DFT-PBEsol predicts that La3YLu2O9 (space group No. 156) (-3% biaxial strain in the (10-10) plane, other dimensions held) (remark: doubtful) has an orientationally averaged effective hole mass (harmonic average) of 3.192 m0.

r2SCAN+rVV10 predicts that AlBNP (space group No. 12) has an orientationally averaged effective hole mass (harmonic average) of 0.709 m0, a VRH shear modulus G of 61.05 GPa, an aggregate Young's modulus Y (VRH) of 156.9 GPa and a Poisson's ratio νH in the Hill approximation of 0.285.

BLYP gives CsKInBi (space group No. 160) (at 2 GPa) an orientationally averaged effective hole mass (harmonic average) of 0.666 m0.

DFT-r2SCAN predicts that AgInSe2 (space group No. 84) (+1% uniaxial strain along [100]) (remark: doubtful) has an orientationally averaged effective hole mass (harmonic average) of 0.846 m0.

DFT-PBEsol predicts that AgHgSI (space group No. 51) (+1.6% biaxial strain in the (001) plane) (remark: doubtful: it relaxed to a cell whose proportions differ from the given one's by over 8%) has an orientationally averaged effective hole mass (harmonic average) of 1.135 m0, a ΔE vs. the undeformed cell of 1.397 meV atom⁻¹ and an average in-plane stress (σxx + σyy)/2 (tensile > 0) of 0.518 GPa.

DFT-PBEsol predicts that Ag2ZnSiSSe3 (space group No. 8) (+1.2% biaxial strain in the (001) plane) (remark: doubtful) has an orientationally averaged effective hole mass (harmonic average) of 0.358 m0.

DFT-PBEsol predicts that CsNa2AsSe4 (space group I-42m) has an orientationally averaged effective hole mass (harmonic average) of 1.551 m0, a VRH shear modulus G of 6.51 GPa, an aggregate Young's modulus Y (VRH) of 17.55 GPa, a C11 of 39.42 GPa and a C12 of 18.56 GPa.

DFT-PBEsol predicts that LaAgTiO4 (space group No. 129) has an orientationally averaged effective hole mass (harmonic average) of 1.333 m0.

DFT-PBEsol predicts that NaAg2AlCl6 (space group No. 146) has an orientationally averaged effective hole mass (harmonic average) of 2.843 m0, a VRH shear modulus G of 9.92 GPa, an aggregate Young's modulus Y (VRH) of 27.19 GPa, a C11 of 56.83 GPa and a C12 of 35.94 GPa.

rVV10 predicts that GeBi2Te4 (space group No. 166) (-3.6% uniaxial strain along [11-20], other dimensions held) has an orientationally averaged effective hole mass (harmonic average) of 0.083 m0, a ΔE vs. the undeformed cell of 10.70 meV atom⁻¹ and a uniaxial stress σ (positive in tension) of -2.918 GPa.

r2SCAN+D3(BJ) predicts that CdAs2S4 (space group No. 166) has an orientationally averaged effective hole mass (harmonic average) of 0.650 m0.

rSCAN gives TlVF8 (space group No. 38) (+2% uniaxial strain along [001], other dimensions held) (remark: doubtful) an orientationally averaged effective hole mass (harmonic average) of 0.933 m0.

DFT-PBEsol predicts that CaBiSe2Br (space group No. 12) (+1.5% biaxial strain in the (001) plane, other dimensions held) has an orientationally averaged effective hole mass (harmonic average) of 2.154 m0, a ΔE vs. the undeformed cell of 2.817 meV atom⁻¹ and an average in-plane stress (σxx + σyy)/2 (tensile > 0) of 1.053 GPa.

DFT-r2SCAN gives Ga2Al5P7 (space group R3m) (+2% uniaxial strain along [11-20], other dimensions held) an orientationally averaged effective hole mass (harmonic average) of 0.347 m0, a ΔE vs. the undeformed cell of 4.156 meV atom⁻¹ and a uniaxial stress σ (positive in tension) of 3.272 GPa.

DFT-PBEsol gives NbAsO5 (space group No. 129) (remark: doubtful) an orientationally averaged effective hole mass (harmonic average) of 2.457 m0.

AK13 gives LiGaSnSe4 (space group No. 39) (remark: doubtful) an orientationally averaged effective hole mass (harmonic average) of 1.292 m0.